First-principles data

OH-terminated amorphous HfO2 (6.7 OH nm⁻²), reaction HfCl4 → HfCl3* + Cl* at a full inhibitor layer of hexafluoroacetylacetone (enol) (bound by Hhfac + OH* → C5HO2F6* + H2O; 2.5 per nm²), less one molecule per cell,, supercell area 1.19 nm², p_gas = 10 Pa / transition-state theory on HSE06-D3(BJ)//r2SCAN+rVV10 (remark: not checked against measurements; one patch of a glass that a learned potential made; the product can fall back, so it assumes a further step that takes 1 s; the reference layer relaxed to a lower form; with estimated vibrations) / log10 of the net rate per site in s⁻¹ at 150 °C, ignoring competing reactions 3.3 / log10 of the net rate per site in s⁻¹ at 250 °C, ignoring competing reactions 2.7 / log10 of the net rate per site in s⁻¹ at 350 °C, ignoring competing reactions 1.9
bare TiN(100), reaction [C6H6N]* + ZrCp(NMe2)3 → NMe2* + [C6H6N]Zr(C5H5)(NMe2)2 (ZrCp(NMe2)3 = (cyclopentadienyl)tris(dimethylamido)zirconium) at a full inhibitor layer of aniline (bound by aniline → C6H6N* + ½ H2; 4.5 per nm²), 1.78 nm² cell / optB88-vdW//r2SCAN+rVV10 (remark: not checked against measurements; from a constrained structure, not a true saddle) / energy of the transition state with respect to the separated reactants 4.97 eV